Relaxed structures from a DFT study of the ligand transfer F* + Al(CH3)3 → CH3* + AlF(CH3)2, which hands CH3 to a top Al atom (originally bonded to 6 F; already with 1 CH3 in place of as many F) on α-AlF3(01-12) at its sixfold site

They can include metastable forms and reference structures, such as a clean host or a free molecule. Learned potentials proposed many of the starting structures, and made any amorphous part.

A slab (Al49C4F143H12), relaxed in r2SCAN+rVV10 with the first 56 atoms held:
208
Lattice="13.872 0 0 0.5614 13.8607 0 0 0 27.5" pbc="T T F"
F 6.68 0.451 6
F 13.616 0.451 6.001
F 3.353 3.916 6
F 10.285 3.914 6.001
F 6.958 7.379 6.001
F 13.898 7.383 6
F 3.633 10.847 6
F 10.57 10.849 6
F 1.965 0.369 7.363
F 8.901 0.369 7.363
F 3.991 1.794 7.396
F 10.927 1.794 7.397
F 5.574 3.834 7.363
F 12.509 3.834 7.362
F 0.663 5.26 7.395
F 7.6 5.259 7.396
F 2.246 7.3 7.363
F 9.181 7.299 7.362
F 4.272 8.725 7.396
F 11.207 8.725 7.395
F 5.854 10.765 7.363
F 12.791 10.765 7.363
F 0.944 12.19 7.396
F 7.88 12.19 7.396
Al 0.153 0.141 7.579
Al 7.089 0.141 7.579
Al 3.762 3.606 7.579
Al 10.697 3.606 7.58
Al 0.434 7.072 7.579
Al 7.37 7.071 7.579
Al 4.042 10.536 7.579
Al 10.978 10.537 7.579
Al 3.605 0.18 7.966
Al 10.541 0.18 7.967
Al 0.277 3.646 7.966
Al 7.214 3.645 7.967
Al 3.886 7.111 7.966
Al 10.822 7.111 7.965
Al 0.559 10.576 7.966
Al 7.494 10.576 7.966
F 6.93 1.913 8.076
F 13.866 1.913 8.076
F 2.002 3.298 8.083
F 8.938 3.297 8.086
F 3.603 5.378 8.076
F 10.539 5.378 8.075
F 5.611 6.763 8.085
F 12.546 6.763 8.082
F 7.211 8.843 8.075
F 14.147 8.843 8.077
F 2.283 10.227 8.084
F 9.219 10.228 8.083
F 3.883 12.308 8.076
F 10.819 12.308 8.077
F 5.891 13.693 8.084
F 12.827 13.693 8.084
F 4.138 3.34 9.423
F 11.077 3.337 9.415
F 0.816 6.795 9.418
F 7.745 6.805 9.422
F 4.428 10.267 9.415
F 1.096 13.731 9.421
F 8.027 13.739 9.424
F 11.337 10.3 9.475
F 3.286 0.608 9.613
F 10.236 0.573 9.626
F 6.892 4.072 9.613
F 13.835 4.069 9.614
F 3.572 7.536 9.615
F 10.509 7.527 9.614
F 7.204 11.004 9.618
F 14.115 11.012 9.606
F 2.42 10.996 10.845
F 5.45 0.604 10.869
F 12.395 0.592 10.877
F 0.664 2.011 10.886
F 7.595 2.023 10.879
F 2.126 4.06 10.873
F 9.057 4.072 10.87
F 4.273 5.484 10.885
F 11.212 5.472 10.863
F 5.735 7.531 10.881
F 12.679 7.515 10.876
F 0.97 8.938 10.859
F 7.884 8.949 10.88
F 4.555 12.416 10.88
F 9.358 10.999 10.967
F 11.498 12.406 10.981
Al 0.268 0.27 11.134
Al 7.205 0.281 11.14
Al 3.877 3.744 11.138
Al 10.811 3.741 11.129
Al 0.556 7.203 11.13
Al 7.492 7.211 11.138
Al 4.166 10.674 11.126
Al 3.742 0.284 11.346
Al 0.411 3.741 11.346
Al 7.346 3.75 11.347
Al 4.024 7.214 11.349
Al 10.96 7.198 11.348
Al 0.707 10.669 11.316
Al 11.112 10.662 11.257
Al 10.678 0.281 11.382
Al 7.638 10.682 11.357
F 3.49 2.046 11.617
F 10.417 2.055 11.589
F 5.591 3.426 11.613
F 12.531 3.421 11.609
F 7.092 5.512 11.612
F 14.044 5.505 11.618
F 2.272 6.884 11.612
F 9.203 6.873 11.608
F 10.715 8.94 11.625
F 3.77 8.978 11.612
F 12.859 10.315 11.615
F 5.873 10.354 11.597
F 7.368 12.448 11.612
F 14.337 12.427 11.619
F 2.551 13.818 11.61
F 9.476 13.832 11.627
F 13.837 0.715 12.879
F 6.866 0.757 12.871
F 3.561 4.211 12.877
F 10.5 4.201 12.867
F 7.182 7.676 12.874
F 14.13 7.681 12.868
F 3.847 11.138 12.869
F 1.177 10.403 13.029
F 10.899 11.026 13.003
F 4.126 0.014 13.07
F 11.083 0.122 13.092
F 0.811 3.459 13.063
F 7.728 3.475 13.067
F 4.403 6.945 13.075
F 11.345 6.865 13.059
F 7.962 10.403 13.072
F 11.518 8.992 14.326
F 2.108 0.652 14.4
F 9.016 0.713 14.411
F 4.253 2.152 14.428
F 5.71 4.114 14.414
F 12.669 4.136 14.373
F 0.968 5.604 14.38
F 7.862 5.615 14.395
F 2.4 7.579 14.441
F 4.548 9.079 14.413
F 6 11.053 14.429
F 13.054 11.075 14.382
F 8.135 12.565 14.425
Al 0.368 0.431 14.526
Al 7.291 0.436 14.515
F 11.229 2.181 14.502
Al 3.97 3.89 14.524
Al 10.92 3.901 14.514
Al 0.663 7.332 14.509
Al 7.587 7.354 14.523
F 9.33 7.558 14.452
Al 4.276 10.816 14.51
F 1.267 12.537 14.529
Al 11.258 10.742 14.814
Al 0.873 10.775 14.796
Al 3.87 0.404 14.905
Al 0.545 3.874 14.89
Al 7.478 3.877 14.903
Al 4.17 7.329 14.915
Al 11.112 7.33 14.883
Al 7.774 10.798 14.908
Al 10.776 0.414 14.987
F 9.502 10.432 15.031
F 11.002 12.515 14.98
F 5.662 0.106 15.105
F 12.645 0.072 15.131
F 0.237 2.076 15.129
F 7.141 2.084 15.139
F 2.345 3.561 15.104
F 9.279 3.579 15.084
F 3.84 5.534 15.137
F 10.798 5.528 15.143
F 5.956 7.008 15.092
F 12.929 6.997 15.098
F 0.53 9.006 15.091
F 7.418 8.987 15.136
F 2.643 10.476 15.102
F 4.112 12.458 15.12
F 3.546 0.793 16.491
F 0.24 4.302 16.469
F 7.194 4.305 16.487
F 10.876 7.712 16.492
F 3.884 7.758 16.5
F 0.666 11.078 16.54
F 7.471 11.21 16.496
H 12.427 9.617 16.618
C 11.787 10.495 16.758
C 10.451 0.801 16.878
H 12.234 11.475 16.946
H 9.931 1.751 17.047
H 9.827 0.032 17.349
H 10.979 10.268 17.447
H 11.367 0.85 17.475
H 13.641 7.814 17.676
H 1.431 8.427 17.777
Al 13.659 10.375 18.006
C 0.417 8.54 18.177
H 13.38 12.74 18.964
H 0.468 8.227 19.224
C 13.637 11.754 19.363
H 0.737 11.846 19.855
H 12.908 11.532 20.147

A slab (Al49C4F143H12), relaxed in r2SCAN+rVV10 with the first 56 atoms held:
208
Lattice="13.872 0 0 0.5614 13.8607 0 0 0 27.5" pbc="T T F"
F 6.68 0.451 6
F 13.616 0.451 6.001
F 3.353 3.916 6
F 10.285 3.914 6.001
F 6.958 7.379 6.001
F 13.898 7.383 6
F 3.633 10.847 6
F 10.57 10.849 6
F 1.965 0.369 7.363
F 8.901 0.369 7.363
F 3.991 1.794 7.396
F 10.927 1.794 7.397
F 5.574 3.834 7.363
F 12.509 3.834 7.362
F 0.663 5.26 7.395
F 7.6 5.259 7.396
F 2.246 7.3 7.363
F 9.181 7.299 7.362
F 4.272 8.725 7.396
F 11.207 8.725 7.395
F 5.854 10.765 7.363
F 12.791 10.765 7.363
F 0.944 12.19 7.396
F 7.88 12.19 7.396
Al 0.153 0.141 7.579
Al 7.089 0.141 7.579
Al 3.762 3.606 7.579
Al 10.697 3.606 7.58
Al 0.434 7.072 7.579
Al 7.37 7.071 7.579
Al 4.042 10.536 7.579
Al 10.978 10.537 7.579
Al 3.605 0.18 7.966
Al 10.541 0.18 7.967
Al 0.277 3.646 7.966
Al 7.214 3.645 7.967
Al 3.886 7.111 7.966
Al 10.822 7.111 7.965
Al 0.559 10.576 7.966
Al 7.494 10.576 7.966
F 6.93 1.913 8.076
F 13.866 1.913 8.076
F 2.002 3.298 8.083
F 8.938 3.297 8.086
F 3.603 5.378 8.076
F 10.539 5.378 8.075
F 5.611 6.763 8.085
F 12.546 6.763 8.082
F 7.211 8.843 8.075
F 14.147 8.843 8.077
F 2.283 10.227 8.084
F 9.219 10.228 8.083
F 3.883 12.308 8.076
F 10.819 12.308 8.077
F 5.891 13.693 8.084
F 12.827 13.693 8.084
F 4.142 3.339 9.421
F 11.075 3.344 9.421
F 0.813 6.797 9.415
F 7.749 6.806 9.423
F 4.426 10.26 9.419
F 11.356 10.27 9.423
F 8.032 13.732 9.415
F 1.064 13.757 9.476
F 3.301 0.606 9.613
F 10.264 0.602 9.624
F 6.894 4.076 9.612
F 13.836 4.052 9.618
F 3.571 7.535 9.615
F 10.505 7.54 9.613
F 7.185 10.999 9.616
F 14.109 11.002 9.609
F 5.466 0.602 10.859
F 7.601 2.023 10.874
F 2.128 4.06 10.867
F 9.058 4.075 10.868
F 4.273 5.48 10.88
F 11.206 5.489 10.873
F 5.737 7.529 10.876
F 12.671 7.532 10.875
F 0.949 8.935 10.851
F 7.886 8.949 10.88
F 2.415 10.975 10.872
F 9.351 10.997 10.892
F 4.579 12.4 10.869
F 11.499 12.411 10.893
F 12.404 0.596 10.991
F 0.667 2.007 10.952
Al 7.21 0.28 11.129
Al 3.876 3.736 11.137
Al 10.811 3.747 11.136
Al 0.551 7.201 11.127
Al 7.488 7.21 11.138
Al 4.169 10.669 11.131
Al 11.105 10.676 11.138
Al 0.288 0.265 11.257
Al 3.756 0.273 11.343
Al 7.348 3.75 11.344
Al 4.024 7.207 11.346
Al 10.957 7.213 11.345
Al 0.697 10.662 11.322
Al 7.635 10.679 11.35
Al 10.68 0.286 11.381
Al 0.412 3.739 11.355
F 3.502 2.038 11.616
F 10.413 2.058 11.612
F 5.596 3.426 11.611
F 12.524 3.437 11.617
F 7.099 5.515 11.615
F 14.034 5.514 11.599
F 2.269 6.888 11.612
F 9.204 6.892 11.615
F 3.779 8.97 11.615
F 10.709 8.976 11.614
F 5.883 10.344 11.615
F 12.82 10.332 11.607
F 7.379 12.44 11.612
F 14.33 12.397 11.64
F 2.59 13.776 11.604
F 9.478 13.816 11.588
F 6.914 0.748 12.868
F 3.569 4.21 12.873
F 10.487 4.235 12.867
F 7.179 7.68 12.877
F 14.116 7.68 12.868
F 3.852 11.13 12.869
F 10.831 11.135 12.885
F 0.086 0.639 13.003
F 1.069 10.306 13.045
F 4.765 13.859 13.049
F 10.963 0.019 13.099
F 0.822 3.529 13.062
F 7.735 3.483 13.066
F 4.42 6.935 13.068
F 11.342 6.935 13.068
F 8.027 10.398 13.068
F 2.197 0.659 14.335
F 4.303 2.16 14.424
F 11.194 2.184 14.429
F 5.72 4.137 14.414
F 12.65 4.177 14.387
F 0.968 5.618 14.411
F 7.869 5.621 14.412
F 2.405 7.588 14.392
F 9.331 7.577 14.44
F 4.576 9.073 14.399
F 11.493 9.069 14.377
F 6.02 11.041 14.416
F 1.234 12.413 14.377
F 8.163 12.535 14.393
Al 7.304 0.418 14.518
F 9.031 0.645 14.513
Al 3.977 3.889 14.521
Al 10.916 3.908 14.508
Al 0.665 7.333 14.506
Al 7.586 7.355 14.524
Al 4.287 10.807 14.508
Al 11.193 10.8 14.535
F 12.964 10.986 14.588
Al 0.463 0.372 14.816
Al 0.879 10.739 14.816
Al 3.89 0.41 14.871
Al 0.541 3.867 14.891
Al 7.48 3.872 14.901
Al 4.165 7.331 14.9
Al 11.103 7.333 14.902
Al 7.781 10.798 14.903
F 12.57 0.02 14.964
Al 10.826 0.419 14.997
F 0.183 2.136 15.045
F 5.69 0.073 15.091
F 7.15 2.076 15.114
F 2.359 3.558 15.105
F 9.281 3.583 15.091
F 3.845 5.54 15.131
F 10.775 5.548 15.147
F 5.961 7.026 15.108
F 12.909 7.026 15.082
F 7.45 8.999 15.133
F 2.656 10.437 15.083
F 9.568 10.447 15.091
F 4.127 12.448 15.106
F 0.549 8.977 15.159
F 11.045 12.417 15.16
F 3.65 0.772 16.485
F 0.259 4.313 16.475
F 7.199 4.279 16.491
F 3.849 7.776 16.476
F 10.857 7.792 16.485
F 7.503 11.225 16.489
F 0.705 11.068 16.56
H 2.253 13.134 16.644
C 1.395 13.808 16.764
C 10.611 0.881 16.886
H 14.293 13.399 17.05
H 9.791 1.582 17.078
H 11.514 1.358 17.287
H 1.119 0.771 17.414
H 10.419 0.013 17.525
H 4.026 11.802 17.636
H 3.341 10.173 17.805
Al 1.467 11.903 18.013
C 3.277 11.206 18.166
H 13 12.261 19.004
H 3.6 11.182 19.211
C 13.986 11.988 19.392
H 13.878 11.028 19.906
H 14.24 12.727 20.157

A slab (Al49C4F143H12), relaxed in r2SCAN+rVV10 with the first 56 atoms held:
208
Lattice="13.872 0 0 0.5614 13.8607 0 0 0 27.5" pbc="T T F"
F 6.68 0.451 6
F 13.616 0.451 6.001
F 3.353 3.916 6
F 10.285 3.914 6.001
F 6.958 7.379 6.001
F 13.898 7.383 6
F 3.633 10.847 6
F 10.57 10.849 6
F 1.965 0.369 7.363
F 8.901 0.369 7.363
F 3.991 1.794 7.396
F 10.927 1.794 7.397
F 5.574 3.834 7.363
F 12.509 3.834 7.362
F 0.663 5.26 7.395
F 7.6 5.259 7.396
F 2.246 7.3 7.363
F 9.181 7.299 7.362
F 4.272 8.725 7.396
F 11.207 8.725 7.395
F 5.854 10.765 7.363
F 12.791 10.765 7.363
F 0.944 12.19 7.396
F 7.88 12.19 7.396
Al 0.153 0.141 7.579
Al 7.089 0.141 7.579
Al 3.762 3.606 7.579
Al 10.697 3.606 7.58
Al 0.434 7.072 7.579
Al 7.37 7.071 7.579
Al 4.042 10.536 7.579
Al 10.978 10.537 7.579
Al 3.605 0.18 7.966
Al 10.541 0.18 7.967
Al 0.277 3.646 7.966
Al 7.214 3.645 7.967
Al 3.886 7.111 7.966
Al 10.822 7.111 7.965
Al 0.559 10.576 7.966
Al 7.494 10.576 7.966
F 6.93 1.913 8.076
F 13.866 1.913 8.076
F 2.002 3.298 8.083
F 8.938 3.297 8.086
F 3.603 5.378 8.076
F 10.539 5.378 8.075
F 5.611 6.763 8.085
F 12.546 6.763 8.082
F 7.211 8.843 8.075
F 14.147 8.843 8.077
F 2.283 10.227 8.084
F 9.219 10.228 8.083
F 3.883 12.308 8.076
F 10.819 12.308 8.077
F 5.891 13.693 8.084
F 12.827 13.693 8.084
F 4.137 3.343 9.424
F 11.08 3.339 9.419
F 0.812 6.805 9.423
F 7.749 6.797 9.415
F 4.421 10.266 9.422
F 11.361 10.264 9.421
F 1.094 13.733 9.415
F 7.999 13.756 9.477
F 3.323 0.611 9.617
F 10.247 0.597 9.621
F 6.896 4.051 9.619
F 13.833 4.077 9.612
F 3.569 7.538 9.614
F 10.506 7.539 9.613
F 7.172 11.003 9.608
F 14.12 10.999 9.616
F 12.402 0.602 10.876
F 0.667 2.023 10.871
F 2.124 4.073 10.874
F 9.061 4.061 10.862
F 4.269 5.486 10.88
F 11.21 5.484 10.871
F 5.734 7.529 10.875
F 12.673 7.531 10.876
F 0.95 8.947 10.88
F 7.882 8.936 10.851
F 2.416 10.995 10.887
F 9.349 10.977 10.873
F 4.563 12.409 10.879
F 11.517 12.4 10.882
F 5.469 0.595 10.988
F 7.601 2.006 10.954
Al 0.273 0.279 11.129
Al 3.875 3.745 11.141
Al 10.81 3.738 11.132
Al 0.552 7.209 11.138
Al 7.487 7.201 11.127
Al 4.168 10.674 11.136
Al 11.104 10.672 11.135
Al 7.227 0.264 11.259
Al 0.412 3.749 11.346
Al 4.02 7.212 11.347
Al 10.96 7.209 11.345
Al 0.698 10.677 11.348
Al 7.633 10.663 11.322
Al 3.743 0.284 11.355
Al 10.694 0.273 11.372
Al 7.348 3.738 11.354
F 10.435 2.044 11.615
F 3.479 2.052 11.612
F 5.588 3.434 11.619
F 12.531 3.429 11.61
F 7.097 5.512 11.6
F 14.035 5.514 11.615
F 2.267 6.891 11.615
F 9.205 6.889 11.61
F 3.773 8.975 11.615
F 10.714 8.972 11.616
F 5.882 10.334 11.607
F 12.819 10.344 11.618
F 7.39 12.397 11.642
F 14.319 12.438 11.613
F 2.546 13.812 11.578
F 9.523 13.776 11.609
F 13.872 0.749 12.865
F 3.557 4.219 12.877
F 10.499 4.233 12.859
F 7.178 7.678 12.865
F 14.116 7.676 12.879
F 3.892 11.137 12.882
F 10.777 11.132 12.875
F 7.028 0.637 13.011
F 8.004 10.309 13.045
F 4.03 0.004 13.073
F 0.804 3.485 13.066
F 7.75 3.522 13.063
F 4.404 6.933 13.07
F 11.356 6.943 13.067
F 1.101 10.392 13.063
F 11.676 13.859 13.077
F 9.126 0.639 14.4
F 4.243 2.163 14.438
F 11.246 2.176 14.369
F 5.709 4.153 14.414
F 12.662 4.151 14.399
F 0.936 5.621 14.428
F 7.898 5.612 14.399
F 2.395 7.577 14.441
F 9.338 7.582 14.391
F 4.551 9.068 14.377
F 11.507 9.08 14.41
F 12.958 11.045 14.385
F 8.153 12.411 14.397
F 1.267 12.53 14.376
Al 0.382 0.41 14.513
F 2.112 0.658 14.508
Al 3.973 3.896 14.524
Al 10.92 3.896 14.499
Al 7.598 7.326 14.502
Al 0.65 7.356 14.527
Al 4.252 10.799 14.533
Al 11.222 10.817 14.512
F 6.02 10.987 14.58
Al 7.389 0.367 14.829
Al 7.81 10.729 14.818
Al 3.885 0.397 14.909
Al 0.54 3.867 14.904
Al 7.483 3.863 14.892
Al 4.165 7.329 14.904
Al 11.099 7.334 14.902
Al 0.842 10.804 14.891
F 5.614 0.036 14.951
Al 10.835 0.438 14.974
F 12.656 0.032 15.071
F 0.212 2.068 15.105
F 7.128 2.132 15.06
F 2.34 3.575 15.102
F 9.303 3.56 15.09
F 3.836 5.543 15.146
F 10.783 5.542 15.126
F 5.971 7.018 15.08
F 12.896 7.032 15.111
F 0.516 9.004 15.129
F 7.478 8.97 15.149
F 9.586 10.44 15.095
F 2.633 10.453 15.102
F 4.107 12.433 15.142
F 11.072 12.431 15.168
F 3.682 0.761 16.526
F 0.237 4.263 16.492
F 7.228 4.316 16.479
F 3.925 7.789 16.486
F 10.78 7.769 16.479
F 0.542 11.238 16.47
F 7.6 11.03 16.56
H 9.086 13.108 16.722
C 10.727 0.991 16.849
C 8.221 13.777 16.795
H 7.229 13.355 16.979
H 11.656 1.498 17.134
H 9.917 1.698 17.05
H 7.863 0.732 17.482
H 10.613 0.173 17.565
H 10.702 11.536 17.692
Al 8.164 11.899 18.074
C 9.956 11.241 18.435
H 9.962 10.147 18.478
H 5.744 12.334 18.799
C 6.653 11.962 19.279
H 10.331 11.594 19.399
H 6.426 10.97 19.681
H 6.845 12.612 20.137

A slab (Al48C2F142H6), relaxed in r2SCAN+rVV10 with the first 56 atoms held:
198
Lattice="13.872 0 0 0.5614 13.8607 0 0 0 27.5" pbc="T T F"
F 6.68 0.451 6
F 13.616 0.451 6.001
F 3.353 3.916 6
F 10.285 3.914 6.001
F 6.958 7.379 6.001
F 13.898 7.383 6
F 3.633 10.847 6
F 10.57 10.849 6
F 1.965 0.369 7.363
F 8.901 0.369 7.363
F 3.991 1.794 7.396
F 10.927 1.794 7.397
F 5.574 3.834 7.363
F 12.509 3.834 7.362
F 0.663 5.26 7.395
F 7.6 5.259 7.396
F 2.246 7.3 7.363
F 9.181 7.299 7.362
F 4.272 8.725 7.396
F 11.207 8.725 7.395
F 5.854 10.765 7.363
F 12.791 10.765 7.363
F 0.944 12.19 7.396
F 7.88 12.19 7.396
Al 0.153 0.141 7.579
Al 7.089 0.141 7.579
Al 3.762 3.606 7.579
Al 10.697 3.606 7.58
Al 0.434 7.072 7.579
Al 7.37 7.071 7.579
Al 4.042 10.536 7.579
Al 10.978 10.537 7.579
Al 3.605 0.18 7.966
Al 10.541 0.18 7.967
Al 0.277 3.646 7.966
Al 7.214 3.645 7.967
Al 3.886 7.111 7.966
Al 10.822 7.111 7.965
Al 0.559 10.576 7.966
Al 7.494 10.576 7.966
F 6.93 1.913 8.076
F 13.866 1.913 8.076
F 2.002 3.298 8.083
F 8.938 3.297 8.086
F 3.603 5.378 8.076
F 10.539 5.378 8.075
F 5.611 6.763 8.085
F 12.546 6.763 8.082
F 7.211 8.843 8.075
F 14.147 8.843 8.077
F 2.283 10.227 8.084
F 9.219 10.228 8.083
F 3.883 12.308 8.076
F 10.819 12.308 8.077
F 5.891 13.693 8.084
F 12.827 13.693 8.084
F 4.134 3.343 9.426
F 11.076 3.34 9.415
F 0.814 6.786 9.417
F 7.74 6.808 9.424
F 4.441 10.266 9.414
F 1.096 13.733 9.43
F 8.025 13.742 9.425
F 11.338 10.305 9.482
F 3.286 0.605 9.615
F 10.245 0.567 9.629
F 6.888 4.071 9.613
F 13.838 4.061 9.619
F 3.567 7.537 9.615
F 10.511 7.524 9.615
F 7.207 10.999 9.622
F 14.092 11.044 9.583
F 0.971 8.934 10.806
F 2.429 11.001 10.794
F 5.448 0.606 10.869
F 12.405 0.585 10.894
F 0.659 2.005 10.924
F 7.591 2.025 10.885
F 2.12 4.059 10.878
F 9.052 4.074 10.87
F 4.262 5.489 10.892
F 11.21 5.473 10.864
F 5.727 7.535 10.882
F 12.681 7.516 10.876
F 7.881 8.95 10.889
F 4.56 12.416 10.89
F 9.362 11.001 10.973
F 11.508 12.406 10.992
Al 0.271 0.261 11.149
Al 7.206 0.282 11.143
Al 3.872 3.746 11.141
Al 10.805 3.744 11.13
Al 0.55 7.205 11.127
Al 7.488 7.214 11.142
Al 4.173 10.677 11.124
Al 0.713 10.662 11.243
Al 3.745 0.287 11.348
Al 7.342 3.753 11.35
Al 11.115 10.663 11.278
Al 10.679 0.28 11.39
Al 0.406 3.744 11.355
Al 4.018 7.22 11.351
Al 10.958 7.197 11.354
Al 7.645 10.683 11.368
F 3.487 2.047 11.619
F 10.415 2.057 11.579
F 5.584 3.43 11.614
F 12.528 3.426 11.611
F 7.085 5.515 11.61
F 14.043 5.513 11.627
F 2.263 6.898 11.617
F 9.199 6.873 11.609
F 10.717 8.938 11.623
F 3.764 8.987 11.611
F 12.881 10.303 11.599
F 5.873 10.359 11.61
F 7.367 12.448 11.613
F 14.359 12.403 11.625
F 2.555 13.811 11.611
F 9.475 13.833 11.626
F 13.848 0.641 12.917
F 6.853 0.755 12.87
F 3.552 4.214 12.879
F 10.491 4.199 12.866
F 7.158 7.674 12.875
F 14.131 7.726 12.874
F 1.281 10.351 12.927
F 3.826 11.141 12.88
F 10.914 11.015 13.013
F 4.113 0.012 13.079
F 11.09 0.146 13.094
F 0.808 3.47 13.072
F 7.714 3.488 13.073
F 11.366 6.866 13.056
F 4.379 6.964 13.083
F 7.978 10.406 13.083
F 13.124 11.096 14.213
F 11.525 8.996 14.318
F 2.081 0.58 14.421
F 9.005 0.731 14.376
F 4.215 2.152 14.423
F 5.692 4.109 14.426
F 12.662 4.136 14.364
F 0.936 5.628 14.381
F 7.835 5.622 14.421
F 9.319 7.559 14.373
F 4.493 9.095 14.433
F 6 11.037 14.421
F 8.134 12.57 14.425
Al 7.287 0.438 14.515
F 11.215 2.193 14.519
Al 3.955 3.895 14.529
Al 10.909 3.911 14.518
Al 0.635 7.356 14.521
Al 7.583 7.365 14.524
F 2.368 7.602 14.46
Al 4.28 10.828 14.523
Al 0.341 0.429 14.585
Al 0.886 10.734 14.584
F 1.208 12.492 14.773
Al 3.866 0.405 14.914
Al 0.529 3.89 14.893
Al 7.467 3.878 14.914
Al 4.153 7.334 14.928
Al 11.086 7.359 14.887
Al 11.312 10.747 14.882
Al 7.805 10.801 14.922
Al 10.745 0.421 15.003
F 11.013 12.531 14.951
F 5.652 0.112 15.103
F 0.248 2.085 15.137
F 7.131 2.084 15.137
F 2.329 3.585 15.112
F 9.266 3.595 15.086
F 3.827 5.545 15.136
F 10.803 5.541 15.131
F 5.94 7.039 15.094
F 12.923 7.051 15.145
F 7.435 8.992 15.146
F 0.539 9.08 15.134
F 9.531 10.45 15.074
F 2.584 10.518 15.132
F 4.115 12.452 15.146
F 12.616 0.109 15.166
F 3.533 0.806 16.494
F 0.216 4.313 16.47
F 7.17 4.287 16.5
F 10.745 7.711 16.475
F 3.855 7.763 16.508
F 7.45 11.229 16.494
C 12.032 10.592 16.705
C 10.364 0.79 16.881
H 12.859 11.299 16.889
H 12.381 9.596 16.986
H 10.062 1.82 17.097
H 9.551 0.153 17.251
H 11.276 10.857 17.45
H 11.213 0.578 17.537
